DFT results

Within RPBE//r2SCAN+rVV10, the reaction O-TaCl4* + NH3 → O-TaCl3(NH2)* + HCl (co-reactant's ligand exchange; following O-H* + TaCl5 → O-TaCl4* + HCl; the grafted Ta is bonded to one O and one OH of the surface) on α-cristobalite SiO2(101) surface with a single-silanol density of 4.9 nm⁻² (1.63 nm² simulation cell) (remark: not checked against measurements) is found to have an E_ads of the unreacted molecule (negative = bound) of -1.17 eV, an overall reaction energy, from separated reactants to separated products of 0.06 eV, an E_rxn at the most stable site found (separated products vs. separated reactants) of 0.38 eV, a product-complex energy relative to the separated reactants (products adsorbed, not yet desorbed) of 0.28 eV and a product desorption energy of -0.22 eV.
The reaction Ge2H6(g) → GeH3* + GeH3* (dissociative adsorption; the two halves go to the two atoms of one dimer) at whichever two nearby dimer atoms give the lowest path (bare Ge and bare Ge) on clean Ge(001)-2x1 with its in-plane lattice constant changed by +1.5% (2.64 nm² simulation cell) was studied in rev-vdW-DF2//r2SCAN+rVV10 (remark: not checked against measurements), where its E_ads of the unreacted molecule (negative = bound) equals -0.51 eV and its reaction energy relative to the separated reactants equals -1.62 eV.
The etch step (*Ge)2(*SiH)GeF + HF(g) → (*Ge)(*SiH)GeF2 + *GeH (HF breaking the Ge-Ge back bond) on Si0.5Ge0.5(100)-(2×1), with one H on each dimer atom (in-plane supercell area: 1.22 nm2) was studied in rev-vdW-DF2//r2SCAN+rVV10 (remark: not checked against measurements; one random arrangement of the alloy), where its adsorption energy E_ads prior to reaction, with negative values for exothermic adsorption equals -0.50 eV and its reaction energy from the separated reactants to the product equals 0.02 eV.
Within rev-vdW-DF2//r2SCAN+rVV10, the reaction H2(g) + Cl* → H* + HCl(g) (exchange with a surface group; the two bonds swap partners) at a surface C atom on otherwise H-passivated 4H-SiC(000-1) (with an H-terminated C neighbour, 0.98 nm² supercell) (remark: not checked against measurements) is found to have an E_ads of the unreacted molecule (negative = bound) of -0.06 eV, an overall reaction energy, from separated reactants to separated products of -0.57 eV, a product-complex energy relative to the separated reactants (products adsorbed, not yet desorbed) of -0.71 eV and a product desorption energy of 0.14 eV.
Within rev-vdW-DF2//r2SCAN+rVV10, the etch step (*Si)Si(OH)3 + H2O(g) → *SiH + Si(OH)4(g) (H2O breaking the last Si-Si back bond; once the site has reacted with 2 H2O) on dimer-reconstructed Si(100)-(2×1) surface with each dimer atom capped by one H (in-plane supercell area: 1.18 nm2) (remark: not checked against measurements) is found to have an adsorption energy E_ads prior to reaction, with negative values for exothermic adsorption of -0.42 eV, a net reaction energy including product desorption, relative to the separated reactants of -0.99 eV, a final-state energy before desorption, relative to the separated reactants of -1.33 eV and an E_des of the gaseous product of 0.34 eV.